Computed values

[r2SCAN meta-GGA] KO₃ (potassium ozonide) in I4/mcm, #140, (211)-oriented surface, top layer O, then 2 K, from the bulk band edges: ionization energy = 5.43 eV
[r2SCAN meta-GGA] CsNa₂BO₃ in Pmmn, #59, (010)-oriented surface, top layer Na, then CsBO₃, from the bulk band edges: ionization energy = 2.28 eV
[r2SCAN+rVV10] rubidium lithium dysprosium bromide (Rb₂LiDyBr₆) in Fm3̄m, #225, (110)-oriented surface, top layer a half layer of Br, then Rb₂LiDyBr₂, from the bulk band edges (remark: 4f levels left out): ionization energy = 7.29 eV
[HSE06 hybrid DFT] Sr₂FeNbO₆ (strontium iron niobate) in Fm3̄m, #225, (111)-oriented surface, top layer a half layer of Fe, then SrO₃, from the bulk band edges: ionization energy = 5.18 eV
[r2SCAN+rVV10] Sr₂AlGeP in P2₁/m, #11, (001)-oriented surface, top layer Sr, then Ge, from the bulk band edges: ionization energy = 2.09 eV
[HSE06 hybrid DFT] cobalt molybdenum fluoride (CoMoF₆) in R3̄, #148, (0001)-oriented surface, top layer 3 F, then Mo, from the bulk band edges: ionization energy = 8.01 eV
[HSE06 hybrid DFT] MnPtF6 in R-3, (0001) surface, ending in half a plane of Mn over 3 F, from the bulk band edges: ionization energy = 9.45 eV
[HSE06 hybrid DFT] SrMo₂O₂(P₂O₇)₂ in P2₁/c, #14, (001)-oriented surface, top layer O, then O, P and O, from the bulk band edges: ionization energy = 8.29 eV
[r2SCAN+rVV10] AgAlTeSe in Cc, #9, (110)-oriented surface, top layer Se, then Al, from the bulk band edges: ionization energy = 5.69 eV
[HSE06 hybrid DFT] Ba3Al2S6 in C2/c, (010) surface, ending in Ba over 2 S, from the bulk band edges: ionization energy = 4.37 eV
[HSE06 hybrid DFT] Ag2BeSnSe4 in I-42m, (001) surface, ending in half a plane of Ag over 2 Se, from the bulk band edges: ionization energy = 5.04 eV
[r2SCAN meta-GGA] La₅Si₃O₁₃ in P6₃/m, #176, (101̄1)-oriented surface, top layer a half layer of O, then La, O, a half layer of O and LaSiO, from the bulk band edges: ionization energy = 2.84 eV
[r2SCAN meta-GGA] Cs₂WO₄ (cesium tungstate) in Pnma, #62, (001)-oriented surface, top layer O, then CsWO, from the bulk band edges: ionization energy = 7.06 eV
[HSE06 hybrid DFT] BaAg₂SnTeSe₃ in P1, #1, (011̄)-oriented surface, top layer a half layer of Ba, then Se, from the bulk band edges: ionization energy = 3.46 eV
[r2SCAN+rVV10] Cu₂CdGeTeSe₃ in Cm, #8, (110)-oriented surface, top layer a half layer of Te, then Cd, from the bulk band edges: ionization energy = 4.52 eV
[r2SCAN+U+rVV10] monoclinic CoC₂O₄·2H₂O, (201̄)-oriented surface, top layer 2 H, then O, from the bulk band edges: ionization energy = 5.52 eV
[r2SCAN meta-GGA] koechlinite (Bi₂MoO₆), (110)-oriented surface, top layer O, then BiO₂, from the bulk band edges: ionization energy = 6.47 eV
[HSE06 hybrid DFT] Tl₂CO₃ (thallium carbonate) in C2/m, #12, (001)-oriented surface, top layer O, then Tl, from the bulk band edges: ionization energy = 6.19 eV
[HSE06 hybrid DFT] Ag₃NSeO₃ in R3c, #161, (0001)-oriented surface, top layer a half layer of Ag, then Se, from the bulk band edges: ionization energy = 6.21 eV
[HSE06 hybrid DFT] silver tin telluride (Ag₂SnTe₃) in Cmc2₁, #36, (100)-oriented surface, top layer AgTe, then SnTe, from the bulk band edges: ionization energy = 5.13 eV
[r2SCAN+U] BaCoO2 in P3121, (01-11) surface, ending in half a plane of Co over O, from the bulk band edges: ionization energy = 3.84 eV
[HSE06 hybrid DFT] barium strontium tantalum oxide (Ba₃SrTa₂O₉) in P3̄m1, #164, (011̄2)-oriented surface, top layer a half layer of O, then Ta, from the bulk band edges: ionization energy = 6.19 eV
[HSE06 hybrid DFT] KH₂PO₂ (potassium hypophosphite) in C2/c, #15, (010)-oriented surface, top layer 2 H, then K, from the bulk band edges: ionization energy = 6.69 eV
[r2SCAN meta-GGA] B₄C (boron carbide) in Cm, #8, (001)-oriented surface, top layer 2 B, then BC, from the bulk band edges: ionization energy = 5.82 eV